First-principles data

When the (110) Mg2Rh surface (Cmcm, no. 63) (12.4 Å film) is calculated with WC, the vacuum work function is 3.2 eV. When Pb substituting for Al (9-fold site) in La3Cu2Al3 (P21/m) (1 in 12) is calculated with DFT (PBEsol), the density of electronic states g(E) within roughly 0.4 eV on either side of the Fermi level is 0.782 states/eV per atom. We ran DFT-LDA on the (0001) surface of Pd3Cu (P63/mmc) (8.9 Å film) and found that its vacuum work function is 5.5 eV. When a neutral Se antisite on the Te site (next to 1 Hf and 2 Zr) in ordered Hf0.5Zr0.5Se1.5Te0.5 (Pm, no. 6) (24-atom cell) is calculated with N12-SX, the computed largest eigenvalue gap in the neighborhood of the Fermi level is 0.354 eV and the computed E_LUMO − E_HOMO is 0.354 eV. When the (001) MnSe2O5 surface (C2/c, no. 15) (7.6 Å film) is calculated with r2SCAN meta-GGA, the electron affinity is 2.9 eV. We ran rVV10 on a neutral Mg vacancy (site 3 of 5) in Mg14AgIn (P4/mmm, no. 123) (32-atom cell) and found that its density of electronic states g(E) within roughly 0.4 eV on either side of the Fermi level is 0.435 states/eV per atom. When a neutral Nb-on-Ni antisite in Nb2Ni3Si (P63/mmc) (36-atom cell, from the pure elements) is calculated with r2SCAN meta-GGA, the energy of formation is 0.7 eV. When Hf2W4Mo2Si15As (Amm2) is calculated with r²SCAN+rVV10, the density of electronic states g(E) within roughly 0.4 eV on either side of the Fermi level is 0.255 states/eV per atom. When a neutral Ta vacancy (site 2 of 3) in TiTa5C3 (R3, no. 146) (36-atom cell) is calculated with TM, the density of electronic states g(E) within roughly 0.4 eV on either side of the Fermi level is 0.523 states/eV per atom. We ran DFT (PBEsol) on Ba2CoN2 (C2/m) and found that its formation enthalpy is -0.5 eV per atom. When Al5P4Sb (Cm) is calculated with rev-vdW-DF2, the computed E_LUMO − E_HOMO is 0.030 eV. When the (11-20) surface of HgAsP (R3m) (5.1 Å film) is calculated with mTASK, the electron affinity is 3.2 eV. When the (001) surface of SrV2O6 (C2/c) (11.2 Å film) is calculated with HSE06 hybrid DFT, the VBM depth below vacuum is 7.7 eV. When HfZrFe2Cu (Cc, no. 9) is calculated with OFR2, the computed band gap is 0.0 eV. We ran r2SCAN meta-GGA on the (100) ScPdAuAg surface (I-4m2, no. 119) (6.0 Å film) and found that its average nearest-neighbor distance is 2.835 Å, its film thickness t from the outermost nuclear positions is 4.337 Å and its minimum interatomic distance is 2.781 Å. When the (110) ScNi2Zn surface (P4/mmm, no. 123) (8.8 Å film) is calculated with MACE-MPA-0 (machine-learned potential), the surface energy σ is 1.2 J/m². When TaMn4Al3 (P4/mmm) is calculated with DFT (PBEsol), the B0 is 180 GPa. We ran DFT-LDA on the (110) ScZrAl surface (I4mm, no. 107) (11.1 Å film) and found that its density of electronic states g(E) within roughly 0.2 eV on either side of the Fermi level is 1.107 states/eV per atom. We ran DFT (PBEsol) on a neutral Cu antisite on the Ir site in IrAgCu6 (P4/mmm, no. 123) (32-atom cell, from the pure elements) and found that its energy of formation is -0.6 eV. We ran HISS on the (110) ScHf4Rh5 surface (P4/mmm, no. 123) (9.2 Å film) (remark: doubtful: it includes the strain energy of another functional's geometry) and found that its surface energy σ is 1.5 J/m². We ran HISS on Zr3TaC2N2 (R-3m, no. 166) and found that its density of electronic states g(E) within roughly 0.4 eV on either side of the Fermi level is 0.248 states/eV per atom. When a Sn dopant on a Ta site (next to 5 Si, 2 Ta and 8 V) in ordered Ta1.5Nb0.5V3Si3 (Amm2, no. 38) (1 in 6) is calculated with r2SCAN meta-GGA, the lattice parameter a is 4.906 Å, the b lattice parameter is 12.84 Å, the lattice constant c is 7.215 Å, the average distance from the impurity site to the 15 nearest atoms is 2.972 Å and the relative change in volume per atom is 1.304 %. We ran PET-MAD-S 1.6 (machine-learned potential) on a neutral Al vacancy (next to 6 Al, 3 Co, 3 Ir and 2 Pt) in Ir2Co2PtAl5 (C2/m, no. 12) (30-atom cell, from the pure elements) (remark: doubtful: it relaxed to a cell whose proportions differ from the given one's by over 8%) and found that its energy of formation is 2.2 eV. We ran vdW-DF2 on the (001) Y5Fe2 surface (C2/c, no. 15) (10.3 Å film) and found that its vacuum work function is 3.6 eV.